DFT results

compound  symmetry  system  theory  remark  isotropic ²⁵Mg hyperfine coupling a [MHz]  axial ²⁵Mg hyperfine coupling b (A∥ = a + 2b) [MHz]
MgO  Fm-3m  Na on Mg's site next to interstitial H, charge -1, spin 1/2, about C3v symmetry, nucleus: Mg with 6 O at 2.05 to 2.11 Å, 3.55 Å from the atom with the most spin, mean of 3 alike  PBEsol on HSE06 geometries  this charge is never the stable one; the isotropic part lacks core polarization  -1.08  -0.14
α-quartz GeO2  P3121  Mg on Ge's site, charge -1, spin 1/2, about C2 symmetry, nucleus: Mg with 4 O at 1.87 to 1.97 Å, part of the defect, 1.96 Å from the atom with the most spin  PBEsol on HSE06 geometries  the isotropic part lacks core polarization  3.91  0.12
β-Ga2O3  C2/m  In on Ga's site next to Mg on Ga's site, charge +1, spin 1, on the Ga site with 6 O at a mean 2.00 Å and the Ga site with 6 O at a mean 2.00 Å, about C1 symmetry, nucleus: Mg with 6 O at 1.96 to 2.15 Å, part of the defect, 2.15 Å from the atom with the most spin  HSE06  the isotropic part lacks core polarization  2.01  0.14
alpha-Al2O3  R-3c  Mg on Al's site next to Zn on Al's site, charge +1, spin 3/2, about C1 symmetry, nucleus: Mg with 6 O at 1.93 to 2.33 Å, part of the defect, 2.33 Å from the atom with the most spin  r2SCAN on HSE06 geometries  the isotropic part lacks core polarization  0.95  -0.21
h-BN  -  (Mg_B–H_i) defect complex, at the measured lattice, charge -1, spin 1/2, about Cs symmetry, nucleus: Mg with 4 N at 1.95 to 2.25 Å and 1 H at 2.07 Å, part of the defect, 2.36 Å from the atom with the most spin  r2SCAN on HSE06 geometries  this charge is never the stable one; the isotropic part lacks core polarization  -52.8  -4.29